Simulation summary

[PET-OMat-S (machine-learned potential)] Sc4AsSe3 (space group #65), +1% (001) biaxial strain: frequency of the lowest Γ-point optical mode (negative values denote imaginary frequencies) = 73.97 cm⁻¹
[r²SCAN] α-quartz silica (space group #154), -2% (0001) biaxial strain: frequency of the lowest Γ-point optical mode (negative values denote imaginary frequencies) = 138.8 cm⁻¹, isotropic average of the lattice thermal conductivity tensor at 300 K = 9.316 W/m-K, lattice thermal conductivity κ_⊥ (normal to c) at 300 K = 6.790 W/m-K, lattice thermal conductivity parallel to c (300 K) = 14.37 W/m-K, average lattice thermal conductivity of the isotopically pure crystal at 300 K = 9.341 W/m-K [experiment: unstrained SiO2 (quartz, P3121): thermal conductivity 7.6 W/(m K) (293 K), thermal conductivity 7.25 W/(m K) (in the basal plane, 273 K), thermal conductivity 12 W/(m K) (along c, 323 K)]
[PET-MAD-S 1.6 (machine-learned potential)] Nb2AlC (space group R-3m), +3% biaxial strain in the (0001) plane: frequency of the lowest Γ-point optical mode (negative values denote imaginary frequencies) = 168.8 cm⁻¹
[PBEsol] Ir2Al2Ge (space group #164): frequency of the lowest Γ-point optical mode (negative values denote imaginary frequencies) = 120.7 cm⁻¹
[rev-vdW-DF2] 2H-tungsten diselenide (space group #194), shear strain of +2.25% between the [1-100] and [11-20] directions: frequency of the lowest Γ-point optical mode (negative values denote imaginary frequencies) = 15.43 cm⁻¹
[HSE06] YScIn2N4 (space group #65): frequency of the lowest Γ-point optical mode (negative values denote imaginary frequencies) = 114.7 cm⁻¹
[r²SCAN+D4] Zn4SeTe3 (space group Pmm2): frequency of the lowest Γ-point optical mode (negative values denote imaginary frequencies) = 50.81 cm⁻¹, ⟨ε_∞⟩ = 7.546, static refractive index n(0) averaged over directions = 2.747
[PET-MAD-S 1.6 (machine-learned potential)] MgCd3SeTe3 (space group #156), -0.75% [11-20] uniaxial strain: frequency of the lowest Γ-point optical mode (negative values denote imaginary frequencies) = 18.96 cm⁻¹
[PET-OMat-S (machine-learned potential)] Zr2VC3 (space group #123): frequency of the lowest Γ-point optical mode (negative values denote imaginary frequencies) = 100.1 cm⁻¹
[r²SCAN] KCdTlCl6 (space group P312): frequency of the lowest Γ-point optical mode (negative values denote imaginary frequencies) = 47.68 cm⁻¹
[HSE06] TiTaSb (space group #139), shear strain of +5.4% between the [001] and [110] directions: frequency of the lowest Γ-point optical mode (negative values denote imaginary frequencies) = 96.91 cm⁻¹
[PBEsol] PtAg5 (space group #187): frequency of the lowest Γ-point optical mode (negative values denote imaginary frequencies) = 33.20 cm⁻¹, basal-plane ρ_e-ph at 300 K = 2.283 micro-ohm cm, c-axis resistivity due to electron-phonon scattering at 300 K = 4.349 micro-ohm cm, EPC constant λ = 0.164, electronic MFP λ_e (T = 300 K) = 39.03 nm
[r²SCAN] BaCa2PAs (space group #99), constrained to the BaCa2PSb lattice: frequency of the lowest Γ-point optical mode (negative values denote imaginary frequencies) = 21.81 cm⁻¹
[EAM (force field)] CoPt2Pd (space group #123): frequency of the lowest Γ-point optical mode (negative values denote imaginary frequencies) = 78.00 cm⁻¹
[MACE-MPA-0 (machine-learned potential)] SrPt4O8 (space group R-3m), on the lattice of SrNi4O8: frequency of the lowest Γ-point optical mode (negative values denote imaginary frequencies) = -108.5 cm⁻¹
[BEEF-vdW] Ni2MgSb (space group Fm-3m): frequency of the lowest Γ-point optical mode (negative values denote imaginary frequencies) = 104.8 cm⁻¹